Formula & Symmetry & Case & Theory & Result \\
\hline
TaNbTe$_{8}$(100) surface & P422 & 6.5 Å thick layer & LDA & electron work function 4.81 eV \\
Pd (palladium) & - & (10$\bar{1}$0) thin film, thickness t ≈ 14 Å & PW91 & electron work function 5.25 eV \\
WGeSi & I4mm & $\mathrm{Mo_{W}}$, substituted fraction x = 1/9 & PBE & density of states within about 0.4 eV of the Fermi energy 0.209 states/eV per atom \\
Hf (hafnium) & P6/mmm & - & revPBE & density of states within about 0.2 eV of the Fermi energy 0.756 states/eV per atom; average Fermi velocity 3.766 10⁵ m/s \\
CrB-type YbSi(001) surface & Cmcm & 11.5 Å thick layer & PET-OMat-S (machine-learned potential) & γ$_{surf}$ 1.25 J m⁻² \\
Fe$_{2}$Ni & - & (10$\bar{1}$0) thin film, ~10 Å thick ({211} of the parent cubic lattice), outermost Fe replaced by Al & LDA & average distance from each atom to its closest neighbor 2.349 angstrom; thickness excluding van der Waals radii 9.026 angstrom; d$_{NN}$ between a substituted site and the rest of the film 2.399 angstrom \\
MgZnGe$_{2}$O$_{6}$ & R3 & - & PBE+D3(BJ) & calculated bandgap energy 3.02 eV \\
Mg$_{6}$Sb$_{3}$As & R$\bar{3}$m & - & r²SCAN & average volume per atom 27.4 Å^3/atom \\
Ta$_{2}$WCo$_{9}$(0001) surface & R$\bar{3}$m & 18.4 Å thick layer & MACE-MPA-0 (machine-learned potential) & γ$_{surf}$ 2.56 J m⁻² \\
TaNbCN & R3m & neutral Nb vacancy, 28-atom cell & PBE & density of states within about 0.4 eV of the Fermi energy 0.313 states/eV per atom \\
GaAl5N6 & Cm & neutral N vacancy (site 6 of 6), 36-atom cell & PBE & average displacement of first-nearest-neighbor atoms away from the defect site -0.021 angstrom; displacement d$_{max}$ of the most displaced host atom 0.103 angstrom \\
BiTeI & P63mc & sheet, 2 layers & r2SCAN+D4 & effective mass of electrons 0.29 mₑ \\